YSc5Zn6 (space group Immm) by r²SCAN => absorption cross section per particle volume (C_abs/V) for a small sphere immersed in water, 400 to 700 nm 17 μm²/μm³, absorption cross section per particle volume (C_abs/V) for a small sphere immersed in water, 700 to 1350 nm 6.6 μm²/μm³
La2Zn2Al (space group C2/m) by r²SCAN => resistivity–mean free path product along the worst axis 32.7 ×10⁻¹⁶ Ω m²
V2RuIr5 (space group Pbam) by r²SCAN => average V Bader charge 1.38 e, average Ru Bader charge -0.07 e, average Ir Bader charge -0.54 e
La2Mg3Ag (space group Pmm2) by r²SCAN => NN Mg–Ag separation 2.97 Å, nearest-neighbour Mg–Mg distance 3.03 Å, NN La–Mg separation 3.36 Å, NN La–Ag separation 3.38 Å
Sc3MgIn (space group Cmcm) by r²SCAN => NN Sc–In separation 3.07 Å, NN Sc–Mg separation 3.08 Å
HfZn5 (space group Cmmm) by r²SCAN => density of states at the Fermi energy 0.32 per eV per atom
TmPdGa2 (space group Cmcm) by r²SCAN => shear modulus μ 56.8 GPa, Young's modulus 146 GPa, Poisson ratio 0.28, density 9.68 g/cm³, B 112 GPa, AU 0.56
La6Pt5Au (space group C2/m) by r²SCAN => average La Bader charge 1.56 e, average Pt Bader charge -1.62 e, average Au Bader charge -1.25 e
Na2BaNp2O7 (space group I4/mmm) by HSE => calculated energy band gap 2.47 eV
Hf2Pt (space group I4/mmm) by r²SCAN => unscreened free-electron (Drude) plasma energy 5.32 eV, minimum unscreened ħω_p over polarizations 5.25 eV, energy of the lowest-lying plasmon 15.88 eV, solar absorptance of an opaque sample 41 %, visible transmittance T_vis at a film thickness of 10 nm 21 %, hyperbolic window width 0.00 eV
Fe2CoPtN (space group P4/mmm) by r²SCAN => bulk modulus B0 214 GPa
RbTiVBr6 (space group C2/c) by r²SCAN+U+rVV10 => ΔEf -1.47 eV per atom